DFT results

With GGA-PBEsol, we obtain for monoclinic NaOH [P21/m] a computed largest energy gap near the Fermi level of 2.960 eV and a computed energy of the lowest unoccupied state relative to the highest occupied state of 2.960 eV.
Calculations on a neutral potassium vacancy (V_K) in KTlCl₂ [#166] (28-atom cell, chemical potentials of the pure elements) with mBEEF (remark: doubtful: it includes the strain energy of another functional's geometry) yield a formation energy of 5.07 eV.